Calculated properties

Calculations on the reaction H2O(g) → OH* + H* (dissociative adsorption) at the two atoms of one dimer (bare As and bare As) on clean InAs(001)-β2(2×4) (the dimer is a top one, 2.96 nm² cell) with r2SCAN+rVV10 yield a O-As distance at the transition state (a bond that the reaction forms) of 2.05 Å, a H-As distance at the transition state (a bond that the reaction forms) of 1.60 Å, a O-H distance at the transition state (a bond that the reaction breaks) of 1.58 Å and a lower bound on the transition state's imaginary frequency of 928 cm-1.